Computed values

compound; space group; case; theory; remark; result
In₃Ga₅Sb₈; Pmm2, #25; Te substituting for Sb (Te_Sb) (site 2 of 6), 1 in 16; r2SCAN+rVV10; -; calculated gap between filled and empty levels 0.000 eV
In₅Al₂PAs₆; Imm2, #44; neutral As self-interstitial (Asᵢ), 28-atom cell; HSE12; -; "calculated gap between filled and empty levels 0.000 eV; largest spin moment on one atom 0.255 μB"
In₅AlNP₅; P1, #1; -; DFT (PBEsol); -; calculated gap between filled and empty levels 0.000 eV
GeSi7; I-42m; neutral Ge vacancy, 32-atom cell; DFT-LDA; -; calculated gap between filled and empty levels 0.000 eV
TiMo₂Se₂Te₄; P3m1, #156; Sb substituting for Te (Sb_Te) (site 2 of 4), 1 in 16; M06-SX; doubtful: a hybrid seldom loses a moment, so this one has probably kept a false state from its start; "calculated gap between filled and empty levels 0.000 eV; net spin moment of the cell 0.000 μB; largest spin moment on one atom 0.002 μB"
SnZnSe₂; Pmmn, #59; neutral interstitial H atom (Hᵢ), 32-atom cell; r2SCAN meta-GGA; -; calculated gap between filled and empty levels 0.000 eV
Ag₅PO₄Te; P4/nmm, #129; Sb substituting for P (Sb_P), 1 in 4; DFT (PBEsol); -; calculated gap between filled and empty levels 0.000 eV
In6NP5; Pmm2; -; SCAN+rVV10; -; calculated gap between filled and empty levels 0.000 eV
W2MoVTe8; P3m1; -; HSE06 hybrid DFT; doubtful: the moment doesn't fit the electron count, so bands are partly filled on this k-mesh; "calculated gap between filled and empty levels 0.000 eV; largest spin moment on one atom 1.829 μB"
InGa₄NAs₄; Cm, #8; -; HSE06 hybrid DFT; -; calculated gap between filled and empty levels 0.106 eV
Se₂S; P2₁, #4; As substituting for Se (As_Se) (site 2 of 2), 1 in 24; evGW0@r2SCAN; -; calculated gap between filled and empty levels 1.325 eV
Ag₂HgO₄; I4₁/a, #88; Cd substituting for Ag (Cd_Ag), 1 in 8; DFT (PBEsol); -; calculated gap between filled and empty levels 0.000 eV
Cs₂Mn₃Te₄; Ibam, #72; As substituting for Te (As_Te), 1 in 16; DFT (PBEsol); "not the ground state; doubtful: it relaxed to a cell whose proportions differ from the given one's by over 8%"; calculated gap between filled and empty levels 0.000 eV
HfTiO₄; P-42₁m, #113; Cl substituting for O (Cl_O) (next to 2 Hf and 1 Ti), 1 in 16; B3LYP; -; "calculated gap between filled and empty levels 0.000 eV; net spin moment of the cell 1 μB; largest spin moment on one atom 0.400 μB"
YbMnSb2; P4/nmm; Cd substituting for Sb (8-fold site), 1 in 16; DFT-LDA; -; calculated gap between filled and empty levels 0.000 eV
TeSe₅; C2, #5; neutral Se-site vacancy (V_Se) (site 2 of 3), 36-atom cell; DFT (PBEsol); -; calculated gap between filled and empty levels 0.000 eV